Simulation summary

N on O's site in amorphous Ga-Zn oxide (Ga:Zn = 1:1), at an O site originally bonded to Ga at 1.85 Å, Ga at 1.89 Å, Zn at 1.97 Å; DD-PBE0 (remark: a learned potential made the glass; not checked against measurements, and a related check on crystals missed; one site in one model; includes a lasting rearrangement of the glass); transition level (−/+) below Ec 2.18 eV; transition level (−/+) above Ev 1.92 eV
H interstitial in amorphous In-Mg-O (In:Mg = 5:1), mean across sites; r2SCAN (remark: a learned potential made the glass; not checked against measurements; the RPA puts such levels lower in energy; some of its traps are shallow in r2SCAN, and may ionise in a larger cell); transition level (−/+) below Ec -1.14 eV; energy separation EC − ET for the +1/-1 transition, each charge state having made any downhill hop -1.16 eV
interstitial H in amorphous In-Ga-Sn-Zn oxide (In:Ga:Sn:Zn = 2:1:1:2), 145-atom sample no. 4; r2SCAN (remark: a learned potential made the glass; not checked against measurements; the RPA puts such levels lower in energy); Ec − E(+1/-1) between the ground-state sites of the two charge states (q = -1: hydride only) -1.37 eV
chlorine-on-oxygen substitutional defect in amorphous indium-gallium-zinc oxide (In:Ga:Zn molar ratio of 1:1:2), O site, original bond lengths In–O 2.04 Å, Zn–O 2.07 Å, Zn–O 2.10 Å, In–O 2.17 Å; r2SCAN (remark: a learned potential made the glass; not checked against measurements; one site in one model; one of its charges may have a lower form; includes a lasting rearrangement of the glass; in a larger cell the conduction band may take its electrons); transition level (−/+) below Ec -0.81 eV
alpha-quartz GeO2 (space group P3121), interstitial Mo; DD-RSH-CAM (remark: a lower state may be missing; less sure for a partly filled d or f shell; the host's gap may be too wide; this method missed its lab check); transition level (+/3+) below Ec 3.43 eV
orthorhombic Sb2Se3 (space group Pnma), Si on Sb's site, on the 4c site with 5 Se neighbours at a mean 2.84 Å; DD-RSH-CAM (remark: a lower state may be missing; this method missed its lab check); transition level (−/+) below Ec 0.38 eV
molybdenite (molybdenum disulfide) (space group No. 194), molybdenum-site platinum; DD-RSH-CAM (remark: spin-orbit coupling matters here, and is left out; less sure for a partly filled d or f shell; a charge may not be stable); double acceptor level (2−/−) below Ec 0.02 eV
one N atom replacing one O atom in amorphous Ga-Zn oxide (Ga:Zn atomic ratio 5:1), Ga–O bond distances of 1.84, 1.86 and 2.01 Å at this oxygen site before the defect is introduced; HSE06 (relaxed in HSE06) (remark: a learned potential made the glass; not checked against measurements, and a related check on crystals missed; one site in one model; may include the glass's own relaxation); acceptor level (−/0) below Ec 1.22 eV; acceptor level (−/0) above Ev 2.38 eV
interstitial O in amorphous InGaZnO4 of low density (5.53 g/cm³), at a site where it rests at charge 0 as a peroxide ion, with O bonded to Zn at 1.96 Å, In at 2.13 Å, and O bonded to In at 2.18 Å, In at 2.24 Å, In at 2.33 Å; HISS (remark: a learned potential made the glass; not checked against measurements, and a related check on crystals missed; a single hole may be bound too weakly; one site in one model; includes a lasting rearrangement of the glass); acceptor level (−/0) below Ec 0.82 eV; double acceptor level (2−/−) below Ec 1.73 eV; acceptor level (−/0) above Ev 2.62 eV; double acceptor level (2−/−) above Ev 1.71 eV
Cl on O's site in amorphous In-Ga-Zn oxide (In:Ga:Zn = 1:3:2), at an O site originally bonded to Ga at 1.85 Å, In at 2.09 Å, In at 2.09 Å; HISS (remark: a learned potential made the glass; not checked against measurements; one site in one model; one of its charges may have a lower form); transition level (−/+) below Ec -0.15 eV
interstitial H in amorphous In-Al oxide (In:Al = 2:1), mean over sites; HSE06 (remark: a learned potential made the glass; not checked against measurements; the RPA puts such levels lower in energy; some of its traps are shallow in r2SCAN, and may ionise in a larger cell); transition level (−/+) below Ec -0.53 eV; energy separation EC − ET for the +1/-1 transition, each charge state having made any downhill hop -0.53 eV
Cl on O's site in amorphous Ga-Zn oxide (Ga:Zn = 2:1), at an O site originally bonded to Ga at 1.94 Å, Zn at 1.97 Å, Zn at 1.98 Å, Ga at 2.13 Å; HISS (remark: a learned potential made the glass; not checked against measurements; one site in one model); transition level (−/+) below Ec 0.08 eV